DFT results

According to PBE, scheelite HfGeO₄ (101) (slab thickness = 8.8 Å) (remark: doubtful: it includes the strain energy of another functional's geometry) has a surface formation energy of 1.50 J/m^2. At the PBE level, AlNb (11-20) (P-6m2) (slab thickness = 8.8 Å) shows a surface formation energy of 1.82 J/m^2. At the PBEsol level, the (010) surface of Si2N2O (Cmc21) (8.3 Å film) (remark: doubtful: it includes the strain energy of another functional's geometry) shows a surface formation energy of 2.14 J/m^2. At the PBE level, the (010) surface of Pt4InSb (C2/m) (4.0 Å film) (remark: doubtful: it includes the strain energy of another functional's geometry) shows a surface formation energy of 1.39 J/m^2. At the r2SCAN level, GaSbP₆ (11-20) (R3m) (slab thickness = 10.9 Å) (remark: doubtful: it includes the strain energy of another functional's geometry) shows a surface formation energy of 0.35 J/m^2. According to PBE+D3, rocksalt BaSe (110) (slab thickness = 18.9 Å) (remark: doubtful: it includes the strain energy of another functional's geometry) has a surface formation energy of 0.71 J/m^2. According to WC, InYN₂ (001) (I4₁/amd) (slab thickness = 4.6 Å) (remark: doubtful: it includes the strain energy of another functional's geometry) has a surface formation energy of 1.08 J/m^2. At the PET-MAD-S 1.6 (machine-learned potential) level, hexagonal NiSb (10-10) (slab thickness = 10.2 Å) shows a surface formation energy of 0.95 J/m^2. According to Stillinger-Weber (force field), Cd₅S₄Se (11-20) (R3m) (slab thickness = 8.3 Å) has a surface formation energy of 0.88 J/m^2. According to LDA, TiHfSi₂ (010) (Pmc2₁) (slab thickness = 5.1 Å) (remark: doubtful: it includes the strain energy of another functional's geometry) has a surface formation energy of 2.84 J/m^2. At the r2SCAN level, NiLaBN (100) (P4/nmm) (slab thickness = 3.7 Å) (remark: doubtful: it includes the strain energy of another functional's geometry) shows a surface formation energy of 1.58 J/m^2. According to PET-OMat-S (machine-learned potential), InAgS₂ (11-20) (R-3m) (slab thickness = 3.8 Å) has a surface formation energy of 0.05 J/m^2. According to r²SCAN+D3(BJ)-ATM, the (010) surface of beta-TaNO (P21/c) (10.1 Å film) has a surface formation energy of 3.62 J/m^2. At the vdW-DF level, Ni₂Pd (001) (C2/c) (slab thickness = 4.2 Å) (remark: doubtful: it includes the strain energy of another functional's geometry) shows a surface formation energy of 1.47 J/m^2. At the MACE-MPA-0 (machine-learned potential) level, Zn₂SSe (11-20) (R3m) (slab thickness = 3.9 Å) shows a surface formation energy of 0.26 J/m^2. According to r2SCAN, B3 ZnO (110) (slab thickness = 6.4 Å) has a surface formation energy of 1.15 J/m^2. According to PBE+D3(BJ), SnCu₂Au (001) (Cmcm) (slab thickness = 8.8 Å) (remark: doubtful: it includes the strain energy of another functional's geometry) has a surface formation energy of 1.53 J/m^2. According to PBEsol, the (100) surface of CaN2 (I4/mmm) (9.0 Å film) (remark: doubtful: it includes the strain energy of another functional's geometry) has a surface formation energy of 0.67 J/m^2. According to MACE-MPA-0 (machine-learned potential), SnTiSr₂O₆ (100) (I4/m) (slab thickness = 5.6 Å) has a surface formation energy of 0.88 J/m^2. At the LDA level, B2 AuMg (110) (Pm-3m) (slab thickness = 4.6 Å) shows a surface formation energy of 1.30 J/m^2. At the PBE level, the (10-10) surface of CuSe (P63/mmc) (10.1 Å film) shows a surface formation energy of 0.40 J/m^2. At the optB88-vdW level, the (001) surface of IrPd2NiGe2 (P-4m2) (19.1 Å film) (remark: doubtful: it includes the strain energy of another functional's geometry) shows a surface formation energy of 1.36 J/m^2. According to PBE, C40 MoSi₂ (0001) (slab thickness = 10.9 Å) has a surface formation energy of 2.02 J/m^2. According to PBE, In₃AgNi (11-20) (P3m1) (slab thickness = 9.3 Å) has a surface formation energy of 0.57 J/m^2. At the PBE level, Bi₄Te₂Se (11-20) (R-3m) (slab thickness = 4.4 Å) (remark: doubtful: it includes the strain energy of another functional's geometry) shows a surface formation energy of 0.30 J/m^2. According to RPBE, the (100) surface of γ-TiCu (P4/nmm) (4.7 Å film) has a surface formation energy of 1.81 J/m^2. At the PET-OMAD-S (machine-learned potential) level, Bi₂O₂Se (101) (I4/mmm) (slab thickness = 7.4 Å) shows a surface formation energy of 0.49 J/m^2. At the rSCAN level, antifluorite Na₂Se (110) (slab thickness = 19.4 Å) (remark: doubtful: it includes the strain energy of another functional's geometry) shows a surface formation energy of 0.40 J/m^2. At the PBEsol level, NiS (101) (P4₂/mmc) (slab thickness = 11.4 Å) shows a surface formation energy of 0.70 J/m^2. At the PBE level, Nb₃Ta (110) (Fm-3m) (slab thickness = 11.7 Å) shows a surface formation energy of 2.16 J/m^2. At the PET-OMat-S (machine-learned potential) level, TiSiC₂ (11-20) (P3m1) (slab thickness = 4.8 Å) shows a surface formation energy of 1.99 J/m^2. According to LDA, NbP (11-20) (P-6m2) (slab thickness = 4.9 Å) (remark: doubtful: it includes the strain energy of another functional's geometry) has a surface formation energy of 2.65 J/m^2.